Simulation summary

PBEsol+D3(BJ) gives K4AgAuBr10 (P4mm) (remark: doubtful: it includes the strain energy of another functional's geometry) a formation energy of -1.18 eV per atom. DFT-r2SCAN predicts that the (101) surface of W5Mo (P4/mmm) (12.0 Å film) has a density of states within about 0.2 eV of the Fermi level of 0.638 states/eV per atom. DFT-r2SCAN predicts that a platinum substitutional on gold (Pt_Au) in Au₂Cu₃ (P4/m, tetragonal) (site fraction 1/12) has a density of states within about 0.4 eV of the Fermi level of 0.264 states/eV per atom. DFT-HSE06 predicts that Bi₂Hf₃P₂Zr(112̄0) (P3m1, trigonal) (film 7.6 angstroms in thickness) has a work function of 4.04 eV.